At the hybrid DFT (HSE06) level, the C_i defect in alpha-trisilicon tetranitride (remark: a lower state may be missing; the host's gap may be too narrow; this method missed its lab check) shows a transition level ε(+/2+) measured from the VBM of 1.66 eV, a transition level ε(+/2+) measured down from the CBM of 4.47 eV, a transition level ε(0/+) measured from the VBM of 2.09 eV and a transition level ε(0/+) measured down from the CBM of 4.04 eV. According to DD-RSH-CAM, Ca on Y's site in cubic Y2O3 [Ia-3] (on the 8a site with 6 O neighbours at a mean 2.28 Å) (remark: a lower state may be missing; the host's gap may be too wide; this method missed its lab check) has a transition level ε(0/2+) measured from the VBM of 1.47 eV, a transition level ε(0/2+) measured down from the CBM of 5.61 eV, a transition level ε(-/0) measured from the VBM of 1.90 eV and a transition level ε(-/0) measured down from the CBM of 5.18 eV. At the r2SCAN with HSE06 band edges + a hydrogenic model with r2SCAN's band mass level, the N_Se defect in cubic zinc monoselenide (remark: the host's gap may be too narrow; this method missed its lab check) shows a transition level ε(-/0) measured from the VBM of 0.11 eV and a transition level ε(-/0) measured down from the CBM of 2.31 eV. When ZnSe (F-43m) is measured, the defect level above the valence band is 111 meV (for N, shallow acceptor) and the defect level above the valence band is 110 meV (for N, acceptor). According to DD-r2SCAN, the v_Si defect in diamond cubic elemental silicon (lowest-energy configuration for each charge state) has a transition level ε(+/2+) measured from the VBM of 0.04 eV, a ∂(ε(+2/+1) − E_VBM)/∂P of -25 meV/GPa and a pressure dependence of the (+2/+1) level depth below E_C, d(E_C − E_T)/dP of 8 meV/GPa. At the hybrid DFT (HSE06) level, the C_W defect in 2H-tungsten(IV) sulfide shows a transition level ε(-/0) measured from the VBM of 0.57 eV, a transition level ε(-/0) measured down from the CBM of 1.02 eV, a transition level ε(2-/-) measured from the VBM of 1.29 eV and a transition level ε(2-/-) measured down from the CBM of 0.30 eV. According to hybrid DFT (HSE06), the Co_Ga defect in wurtzite gallium mononitride (spin state with total moment 4 μB for defect charge 0 and 3 μB for defect charge -1) has a transition level ε(-/0) measured from the VBM of 1.47 eV and a transition level ε(-/0) measured down from the CBM of 1.74 eV. According to hybrid DFT (HSE06), oxygen interstitial defect in amorphous In-Ga-Zn oxide of metal composition In:Ga:Zn = 3:1:1 (site with a peroxo group for q = 0, binding Ga (1.97 Å) and In (2.19 Å) through one O, Zn (2.01 Å) and In (2.20 Å) through the other) (remark: a learned potential made the glass; not checked against measurements, and a related check on crystals missed; one site in one model) has a transition level ε(2-/0) measured from the VBM of 1.62 eV. According to DD-PBE0 on r2SCAN geometries, aluminum interstitial in amorphous Al2SiO5 (averaged over the lowest-energy site in each cell) (remark: not checked against measurements; a learned potential made the glass; a charge between them is left out, as it didn't stay on the guest) has a transition level ε(+/3+) measured from the VBM of 4.97 eV. At the r2SCAN with HSE06 band edges level, the Sb_Hf defect in ordered Hf0.5Zr0.5O2 [P21, No. 4] (atomically ordered alloy) (remark: the host's gap may be too narrow; this method missed its lab check) shows a transition level ε(-/+) measured from the VBM of 3.19 eV and a transition level ε(-/+) measured down from the CBM of 2.51 eV. At the r2SCAN with HSE06 band edges level, the Cu_i defect in tungstic oxide (WO3) [P21/c, No. 14] (remark: a lower state may be missing; less sure for a partly filled d or f shell; the host's gap is unsure) shows a transition level ε(2+/3+) measured from the VBM of 1.64 eV, a transition level ε(2+/3+) measured down from the CBM of 1.47 eV, a transition level ε(+/2+) measured from the VBM of 1.96 eV and a transition level ε(+/2+) measured down from the CBM of 1.15 eV. At the dielectric-dependent range-separated hybrid r2SCAN level, a pair of neighboring Se vacancies in the same atomic plane of a freestanding InSe monolayer (remark: such values missed their lab check) shows a transition level ε(+/2+) measured from the VBM of 0.58 eV, a transition level ε(+/2+) measured down from the CBM of 2.60 eV, a defect level ε(+2/+1) with respect to the vacuum level of -6.36 eV, a transition level ε(0/+) measured from the VBM of 0.97 eV, a transition level ε(0/+) measured down from the CBM of 2.21 eV and a defect level ε(+1/0) with respect to the vacuum level of -5.98 eV. At the DFT (r2SCAN) level, the Ni_Al defect in α-aluminium oxide [R-3c, No. 167] (lowest-energy configuration for each charge state) (remark: not checked against measurements) shows a transition level ε(-/0) measured from the VBM of 1.89 eV, a ∂(ε(0/-1) − E_VBM)/∂P of 19 meV/GPa and a pressure dependence of the (0/-1) level depth below E_C, d(E_C − E_T)/dP of 31 meV/GPa. At the hybrid DFT (HSE06) level, oxygen interstitial defect in amorphous In-Ga-Zn oxide of metal composition In:Ga:Zn = 10:1:1 (at a site where it rests at charge 0 as a peroxide ion, with O bonded to Ga at 1.86 Å, In at 2.40 Å, and O bonded to Zn at 2.19 Å, In at 2.20 Å, In at 2.22 Å) (remark: a learned potential made the glass; not checked against measurements, and a related check on crystals missed; one site in one model) shows a transition level ε(2-/0) measured from the VBM of 1.31 eV. According to hybrid DFT (HSE06), the Ba_Si defect in 4H-carborundum (2a site, CN = 4 (C), d_avg = 1.88 Å) (remark: the host's gap may be too narrow) has a transition level ε(+/2+) measured from the VBM of 0.53 eV, a transition level ε(+/2+) measured down from the CBM of 2.61 eV, a transition level ε(0/+) measured from the VBM of 1.08 eV, a transition level ε(0/+) measured down from the CBM of 2.06 eV, a transition level ε(-/0) measured from the VBM of 1.45 eV and a transition level ε(-/0) measured down from the CBM of 1.69 eV. According to HISS, a Sn_Ga-v_O pair in indium gallium zinc oxide (InGaZnO4) [P2/m, No. 10] (cations ordered, O site, first shell of 2 Ga + 2 Zn with mean distance 1.99 Å, m_tot = 0 μB at q = +3 and 1 μB at q = +2, metastable (not lowest-energy) state at q = +3) (remark: one charge is never the lowest (negative U); the pair isn't bound at some charges; this method missed its lab check) has a transition level ε(2+/3+) measured from the VBM of 1.59 eV and a transition level ε(2+/3+) measured down from the CBM of 2.46 eV. At the hybrid DFT (HSE06) level, the Nb_Hf defect in monoclinic hafnium dioxide (remark: less sure for a partly filled d or f shell; the host's gap may be too narrow; this method missed its lab check) shows a transition level ε(0/+) measured from the VBM of 3.75 eV, a transition level ε(0/+) measured down from the CBM of 1.94 eV, a transition level ε(-/0) measured from the VBM of 4.51 eV and a transition level ε(-/0) measured down from the CBM of 1.17 eV. According to DD-RSH-CAM, the O_P defect in zincblende boron monophosphide [F-43m, No. 216] (remark: this method missed its lab check) has a transition level ε(0/+) measured from the VBM of 0.77 eV, a transition level ε(0/+) measured down from the CBM of 1.19 eV, a transition level ε(-/0) measured from the VBM of 1.74 eV and a transition level ε(-/0) measured down from the CBM of 0.21 eV. At the HSE06 + a hydrogenic model with r2SCAN's band mass level, the Pb_In defect in c-indium sesquioxide (24d site, 6-fold O coordination, mean distance 2.19 Å) (remark: spin-orbit coupling matters here, and is left out; the host's gap may be too narrow; this method missed its lab check) shows a transition level ε(0/+) measured from the VBM of 2.58 eV and a transition level ε(0/+) measured down from the CBM of 0.03 eV. According to dielectric-dependent range-separated hybrid r2SCAN, Mo-substitutional Pd in freestanding ML 2H-MoTe2 (remark: such values missed their lab check) has a transition level ε(-/0) measured from the VBM of 1.23 eV, a transition level ε(-/0) measured down from the CBM of 0.67 eV and a defect level ε(0/-1) with respect to the vacuum level of -4.17 eV. According to dielectric-dependent range-separated hybrid r2SCAN, the Au adatom on freestanding monolayer 2H-MoS2 under 4% biaxial tensile strain (remark: such values missed their lab check) has a transition level ε(0/+) measured from the VBM of 0.68 eV, a transition level ε(0/+) measured down from the CBM of 1.08 eV and a defect level ε(+1/0) with respect to the vacuum level of -5.68 eV. At the DD-RSH-CAM level, the Co_i defect in zinc telluride (ZnTe) [F-43m, No. 216] (remark: a lower state may be missing; spin-orbit coupling matters here, and is left out; less sure for a partly filled d or f shell; this method missed its lab check) shows a transition level ε(+/2+) measured from the VBM of 0.31 eV and a transition level ε(+/2+) measured down from the CBM of 2.50 eV. According to r2SCAN+rVV10, S at the P site of monolayer black phosphorus (free-standing) (remark: such values missed their lab check) has a transition level ε(0/+) measured from the VBM of 0.00 eV, a transition level ε(0/+) measured down from the CBM of 1.03 eV, a defect level ε(+1/0) with respect to the vacuum level of -5.19 eV, a transition level ε(-/0) measured from the VBM of 1.13 eV, a transition level ε(-/0) measured down from the CBM of -0.09 eV and a defect level ε(0/-1) with respect to the vacuum level of -4.07 eV. According to r2SCAN+rVV10+SOC, F adsorbed on free-standing monolayer 1T-PtSe2 (remark: such values missed their lab check) has a transition level ε(0/+) measured from the VBM of 0.11 eV, a transition level ε(0/+) measured down from the CBM of 1.28 eV, a defect level ε(+1/0) with respect to the vacuum level of -5.64 eV, a transition level ε(-/0) measured from the VBM of 0.81 eV, a transition level ε(-/0) measured down from the CBM of 0.59 eV and a defect level ε(0/-1) with respect to the vacuum level of -4.95 eV. At the DFT (r2SCAN) level, a v_Hf-v_O pair in hafnium(IV) silicate (HfSiO4) [I41/amd, No. 141] (lowest-energy configuration for each charge state) (remark: not checked against measurements) shows a transition level ε(3-/2-) measured from the VBM of 3.76 eV, a ∂(ε(-2/-3) − E_VBM)/∂P of -4 meV/GPa and a pressure dependence of the (-2/-3) level depth below E_C, d(E_C − E_T)/dP of 29 meV/GPa.